Q: What does PBEsol (partly with r2SCAN force constants) + T-matrix and Boltzmann transport give for an arsenic dopant on a gallium site in alpha-Ga₂O₃ (1 × 10²⁰ neutral defects per cubic centimeter) (remark: the same calculation in r2SCAN missed its lab check; may not be converged in the phonon mesh)?
A: The in-plane (⊥ c) lattice thermal conductivity at room temperature is 13.9 W m-1 K-1 and the lattice thermal conductivity along the c axis at room temperature is 14.5 W m-1 K-1.

Q: What does HSE06 (partly with r2SCAN force constants) + T-matrix and Boltzmann transport give for a substitutional arsenic impurity in diamond-cubic Ge (q = +1, n_def = 1 × 10²⁰ cm⁻³, no scattering by free carriers) (remark: the same calculation in r2SCAN missed its lab check on dopants that give free carriers)?
A: The lattice thermal conductivity κ_L at room temperature in the mass-only approximation for defect scattering is 66.5 W m-1 K-1 and the lattice thermal conductivity κ_L at room temperature including only the force-constant perturbation of the defect is 63.9 W m-1 K-1.

Task: estimate the r2SCAN + T-matrix and Boltzmann transport result for a tungsten interstitial in diamond cubic Si (space group Fd3̄m, no. 227) (charge state q = 0) (remark: this method missed its lab check).
Answer: κ_ph (T = 300 K, n_def = 1 × 10¹⁷ cm⁻³) 164 W m-1 K-1, phonon thermal conductivity at room temperature and a defect density of 1 × 10¹⁸ cm⁻³ 154 W m-1 K-1, κ_ph (T = 300 K, n_def = 1 × 10¹⁹ cm⁻³) 111 W m-1 K-1 and 300 K lattice thermal conductivity at a defect density of 1E20 cm-3 46.8 W m-1 K-1

Task: estimate the PBEsol (partly with r2SCAN force constants) + T-matrix and Boltzmann transport result for a lithium dopant on an aluminum site in 2H-AlN (zero charge, 2 unpaired e⁻, directional avg.) (remark: the same calculation in r2SCAN missed its lab check; leaves out scattering by the defect's spin or reorientation; the change in the bonds probably reaches beyond the atoms calculated; rough, as its electronic state depends on the k-points; sensitive to a small gap between the defect's levels).
Answer: κ_ph (T = 300 K, n_def = 1 × 10¹⁷ cm⁻³) 312 W m-1 K-1, phonon thermal conductivity at room temperature and a defect density of 1 × 10¹⁸ cm⁻³ 305 W m-1 K-1, κ_ph (T = 300 K, n_def = 1 × 10¹⁹ cm⁻³) 258 W m-1 K-1, 300 K lattice thermal conductivity at a defect density of 1E20 cm-3 129 W m-1 K-1 and lattice thermal conductivity at room temperature for a defect concentration of 1 × 10²¹ cm⁻³ 38.9 W m-1 K-1

Q: What does r2SCAN + T-matrix and Boltzmann transport give for a lithium dopant on a carbon site in 3C-SiC (space group F4̄3m, no. 216) (q = +3, Li displaced from the lattice site on relaxation, similar to a vacancy–interstitial complex, without phonon–carrier scattering) (remark: this method missed its lab check on dopants that give free carriers; the defect's scattering is probably a little low; may not be converged in the phonon mesh; rough, as it's largely extrapolated to long waves)?
A: The lattice thermal conductivity at room temperature for a defect concentration of 1 × 10²¹ cm⁻³ is 93.5 W m-1 K-1.

Task: estimate the r2SCAN + T-matrix and Boltzmann transport result for a gadolinium dopant on an indium site in ZB InP (1 × 10²⁰ neutral defects per cubic centimeter) (remark: this method missed its lab check).
Answer: κ_ph at room temperature for a 20 nm phonon-boundary scattering length 3.90 W m-1 K-1, κ_ph at room temperature for a 100 nm phonon-boundary scattering length 8.39 W m-1 K-1 and κ_ph at room temperature for a 1000 nm phonon-boundary scattering length 15.2 W m-1 K-1

Task: estimate the PBEsol (partly with r2SCAN force constants) + T-matrix and Boltzmann transport result for a fluorine interstitial in diamond (C) (charge-neutral paramagnetic centers with 1 unpaired electron, N_def = 1×10^20 cm^-3) (remark: the same calculation in r2SCAN missed its lab check; leaves out scattering by the defect's spin or reorientation; from a small supercell, whose images affect the defect strongly; rough, as an atom is too loosely held to be harmonic).
Answer: κ_ph at room temperature for a 20 nm phonon-boundary scattering length 67.8 W m-1 K-1, κ_ph at room temperature for a 100 nm phonon-boundary scattering length 205 W m-1 K-1 and κ_ph at room temperature for a 1000 nm phonon-boundary scattering length 485 W m-1 K-1

Q: What does r2SCAN + T-matrix and Boltzmann transport give for a rhenium dopant on an aluminum site in sapphire (Al₂O₃) (isotropic average, defect density 1e20 cm-3, +1 charge state, 3 unpaired spins, electron-phonon scattering not included) (remark: this method missed its lab check on dopants that give free carriers; the defect's scattering is probably a little low; leaves out scattering by the defect's spin or reorientation; may not be converged in the phonon mesh)?
A: The κ_ph at room temperature for a 20 nm phonon-boundary scattering length is 10.7 W m-1 K-1, the κ_ph at room temperature for a 100 nm phonon-boundary scattering length is 15.6 W m-1 K-1 and the κ_ph at room temperature for a 1000 nm phonon-boundary scattering length is 21.4 W m-1 K-1.

Q: What does r2SCAN + T-matrix and Boltzmann transport give for an arsenic dopant on a gallium site in Ga1 In1 O4 Zn1 (space group R3m, no. 160) (direction-averaged, ordered cell, neutral charge state, n_def = 1×10^20 cm^-3) (remark: this method missed its lab check; the real, disordered material conducts heat much less well; rough, as an atom is too loosely held to be harmonic)?
A: The κ_ph at room temperature for a 20 nm phonon-boundary scattering length is 4.64 W m-1 K-1, the κ_ph at room temperature for a 100 nm phonon-boundary scattering length is 7.18 W m-1 K-1 and the κ_ph at room temperature for a 1000 nm phonon-boundary scattering length is 11.2 W m-1 K-1.

Q: What does r2SCAN + T-matrix and Boltzmann transport give for a beryllium dopant on a gallium site in wurtzite GaN (q = -1, n_def = 1 × 10²⁰ cm⁻³, no scattering by free carriers) (remark: this method missed its lab check on dopants that give free carriers; the defect's scattering is probably a little low)?
A: The in-plane (⊥ c) lattice thermal conductivity at room temperature is 160 W m-1 K-1 and the lattice thermal conductivity along the c axis at room temperature is 156 W m-1 K-1.

Task: estimate the r2SCAN + T-matrix and Boltzmann transport result for a zinc interstitial in zincblende Ge₀.₅Si₀.₅ (ordered cell, neutral defect density 1e20 cm⁻³) (remark: this method missed its lab check; the real, disordered material conducts heat much less well).
Answer: LTC at room temperature with the defect modelled as massless and altering only the interatomic force constants 75.0 W m-1 K-1

Task: estimate the PBEsol (partly with r2SCAN force constants) + T-matrix and Boltzmann transport result for a hydrogen interstitial in zincblende AlP (space group F4̄3m, no. 216) (defects of charge +1, ignoring scattering from mobile carriers) (remark: the same calculation in r2SCAN missed its lab check on dopants that give free carriers; the defect's scattering is probably a little low; rough, as an atom is too loosely held to be harmonic; rough, as it relaxed to another structure than r2SCAN's; that move may be an artifact of one k-point).
Answer: κ_ph (T = 300 K, n_def = 1 × 10¹⁷ cm⁻³) 82.3 W m-1 K-1, phonon thermal conductivity at room temperature and a defect density of 1 × 10¹⁸ cm⁻³ 79.2 W m-1 K-1, κ_ph (T = 300 K, n_def = 1 × 10¹⁹ cm⁻³) 64.5 W m-1 K-1, 300 K lattice thermal conductivity at a defect density of 1E20 cm-3 35.2 W m-1 K-1 and lattice thermal conductivity at room temperature for a defect concentration of 1 × 10²¹ cm⁻³ 11.8 W m-1 K-1

Task: estimate the PBEsol (partly with r2SCAN force constants) + T-matrix and Boltzmann transport result for a selenium dopant on a nitrogen site in beta-Si₃N₄ (space group P6₃/m, no. 176) (N 2c site on the threefold axis, +1 charge state, free-carrier scattering neglected, defect concentration 1 × 10²⁰ cm⁻³) (remark: the same calculation in r2SCAN missed its lab check on dopants that give free carriers; the defect's scattering is probably a little low; this method makes the pure crystal's conductivity far too high).
Answer: in-plane (⊥ c) lattice thermal conductivity at room temperature 52.5 W m-1 K-1 and lattice thermal conductivity along the c axis at room temperature 110 W m-1 K-1

Task: estimate the PBEsol (partly with r2SCAN force constants) + T-matrix and Boltzmann transport result for a tin dopant on a zirconium site in m-ZrO₂ (uncharged defects at 1E20/cm3, mean over crystal directions) (remark: the same calculation in r2SCAN missed its lab check; the host's anharmonic force constants fit less well than usual).
Answer: κ_ph at room temperature for a 20 nm phonon-boundary scattering length 4.96 W m-1 K-1, κ_ph at room temperature for a 100 nm phonon-boundary scattering length 7.19 W m-1 K-1 and κ_ph at room temperature for a 1000 nm phonon-boundary scattering length 9.35 W m-1 K-1

Q: What does r2SCAN + T-matrix and Boltzmann transport give for boron vacancies in c-BP (q = -3, n_def = 1 × 10²⁰ cm⁻³, no scattering by free carriers) (remark: this method missed its lab check on dopants that give free carriers; a lower structure may have been missed; this charge state may not be the stable one)?
A: The κ_ph at room temperature for a 20 nm phonon-boundary scattering length is 24.2 W m-1 K-1, the κ_ph at room temperature for a 100 nm phonon-boundary scattering length is 49.4 W m-1 K-1 and the κ_ph at room temperature for a 1000 nm phonon-boundary scattering length is 88.2 W m-1 K-1.

Task: estimate the HSE06 (partly with r2SCAN force constants) + T-matrix and Boltzmann transport result for Ga on Al's site in zinc-blende AlAs (space group F-43m) (neutral, 1e20 defects/cm³) (remark: the same calculation in r2SCAN missed its lab check).
Answer: κ_ph at room temperature for a 20 nm phonon-boundary scattering length 8.51 W m-1 K-1, κ_ph at room temperature for a 100 nm phonon-boundary scattering length 20.6 W m-1 K-1 and κ_ph at room temperature for a 1000 nm phonon-boundary scattering length 41.4 W m-1 K-1